First-principles data

formula  symmetry  system  method  result
RhNiAl2  P4/mmm  (001) plane strained biaxially by -3.6%, remaining dimensions unchanged  PBEsol  nearest-neighbor distance averaged over all atoms 2.450 angstrom; minimum first-shell distance around Al 2.430 angstrom; longest center-to-vertex distance in the Al coordination polyhedron 3.045 angstrom
VTe2  -  sheet, on the lattice of MoTe2  PBEsol  nearest-neighbor distance averaged over all atoms 2.672 angstrom; distance between the outermost atomic planes 3.521 angstrom; ⟨d⟩ from the V site to its 6 NNs 2.672 angstrom